* MgO (space group Fm-3m), B on Mg's site next to Na on Mg's site, charge 0, Cs symmetry, local vibrational mode: the 2nd highest of 4: RPBE at r2SCAN's lattice (remark: its lab check passed, but had no case like this) harmonic wavenumber 1072 cm-1
* underdense amorphous InGaZnO4 of density 5.24 g/cm³, Ga atom (neighbours O at 1.84, 1.88 and 1.91 Å; nearest metal Zn at 2.68 Å; 1.57 Å from the defect) with the most spin in its sphere at an O vacancy (charge +1; the missing O was bonded to 1 In, 1 Ga and 1 Zn; nearest metals Ga at 1.6 Å, Zn at 2.4 Å, In at 3.3 Å, Zn at 3.3 Å and Zn at 3.4 Å): r2SCAN meta-GGA (remark: a learned potential made the glass; this form is never the stable one in HSE06) net s spin on the atom (in its PAW sphere) 0.128 electrons, net p spin on the atom (in its PAW sphere) 0.112 electrons, net d spin on the atom (in its PAW sphere) 0.007 electrons
* HfCu2P2 (space group P-3m1), r2SCAN structure: HSE06 + Boltzmann transport with a constant mean free path (remark: not checked against measurements) transverse orbital magnetoresistance Δρ/ρ (averaged over three axes, with field times mean free path at 100 T nm) 2.9 %, transverse orbital magnetoresistance Δρ/ρ (averaged over three axes, with field times mean free path at 1000 T nm) 110 %, longitudinal orbital magnetoresistance Δρ/ρ (averaged over three axes, with field times mean free path at 100 T nm) 1.1 %, longitudinal orbital magnetoresistance Δρ/ρ (averaged over three axes, with field times mean free path at 1000 T nm) 29 %
* 4H-silicon carbide, N–N complex (N_i–N_C), 4H polytype, charge 0, on the C site with 4 Si at 1.88 to 1.90 Å: r2SCAN meta-GGA Bader charge of Si (one atom 2.0 Å from the defect's centre) 2.83 e, Bader charge of Si (mean over 3 atoms 2.1 Å from the defect's centre) 2.83 e, Bader charge of C (mean over 4 atoms 3.0 Å from the defect's centre) -2.72 e, Bader charge of C (one atom 3.1 Å from the defect's centre) -2.71 e, Bader charge of C (mean over 7 atoms 3.2 Å from the defect's centre) -2.75 e, Bader charge of Si (one atom 3.7 Å from the defect's centre) 2.74 e
* thermal ALD of NiSi2 on Si-terminated NiSi2(111) from Ni(iPr-dad)2, then SiCl4, then H2, doses: 10 Pa for 2 s then 100 Pa for 10 s then 100 Pa for 10 s, with 5 s purges, iPr-dad: 1,4-diisopropyl-1,4-diazabutadiene: a mean-field microkinetic model on RPBE//rev-vdW-DF2 (worse than guessing on published processes) (remark: this model missed its lab check; growth from the precursor alone may be false; the model has no sink for the precursor's carbon, so any that stays limits growth; no growth of NiSi2; that may be false, as this functional puts deposition too far uphill) net Ni growth per cycle (400 °C) 0.00 atoms/nm², net Si growth per cycle (400 °C) 0.00 atoms/nm²
* wet-etch step in which aqueous OH⁻ breaks the SiH-Si dimer backbond of the H-capped Si9 cage cut from Si(100), 3 further explicit waters, etchant at 1 mol/L, associative path: B3LYP-D4/C-PCM (remark: this method missed its lab check) Gibbs energy rise at 25 °C (between the two points that set ωB97M-V's barrier) 62.3 kJ/mol
* amorphous Si3N4 with 4.3×10¹⁴ cm⁻² NH2 and 4.3×10¹⁴ cm⁻² NH, reaction N-H* + SiMe2(nOct)(NMe2) → N-SiMe2(nOct)* + HNMe2 (SiMe2(nOct)(NMe2) = (dimethylamino)dimethyl(octyl)silane), 2.33 nm² cell: r2SCAN+rVV10 (remark: this method missed its lab check on barriers; its edge-sharing tetrahedra may be unusually reactive; one patch of a glass that a learned potential made; the slab has a lower form) activation barrier (from the adsorbed state) 1.52 eV, transition-state energy (relative to the separated reactants) 0.42 eV
* tantalum (space group Im-3m, #229), in uniaxial strain normal to (100), lateral lattice held: r2SCAN meta-GGA (remark: past the first instability in r2SCAN) volume change (at 21% tensile strain) 21.0 %, volume change (at 24% tensile strain) 24.0 %, volume change (at 27% tensile strain) 27.0 %, volume change (at 30% tensile strain) 30.0 %, volume change (at 33% tensile strain) 33.0 %, volume change (at 36% tensile strain) 36.0 %
* reaction Ni(CH2CHCH)(Cp)* → Ni(Cp)* + CH2CHCH* on Al/Ni-terminated NiAl(110): RPBE//rev-vdW-DF2 (remark: this method puts whole depositions too far uphill) reaction energy (each species adsorbed separately) -0.27 eV
* gas-phase reaction InFI⁻ → InI + F⁻: ωB97M-V//ωB97X-D3(BJ) (remark: not checked against measurements) dissociation energy at 0 K 2.80 eV
* Mn substituting for Al at the coincidence interface of RuAl(110) with Ti-terminated TiN(111), one solute atom per 1.64 nm², matched at 13:21 surface cells, rotated by 11.3°, TiN strained by 1.7% and -1.2%: RPBE (remark: not checked against measurements; an idealized interface, with no sites tried inside the TiN) segregation energy from a substitutional site in bulk RuAl (negative if bound) (most stable site) -0.04 eV
* substitutional Cl on the Ru site at the Σ3 (111)[1-10] symmetric tilt grain boundary of CsCl-type RuAl, one solute atom per 0.62 nm²: r2SCAN meta-GGA (remark: not checked against measurements) segregation energy from a substitutional site in bulk RuAl (negative if bound) (most stable site) -0.89 eV